DFT results

According to DFT (r2SCAN), Bi2ZrSc3 (P-4m2) has a ρλ product along the least favorable axis of 126 ×10⁻¹⁶ Ω m².
At the DFT (r2SCAN) level, InAg3Zr (Cmcm) shows a ⟨ε2^inter⟩ (800–2500 nm) of 29.